DFT results

According to r²SCAN, an extra H atom in amorphous Ta4N5 (mean over cells) (remark: not checked against measurements; a learned potential made the glass) has a zero-point correction to the solution energy at the most stable site (from H2 gas) of 0.10 eV, a zero-point correction to the activation energy of permeation (from H2 gas) of 0.05 eV and a zero-point correction to the activation energy of diffusion of -0.05 eV.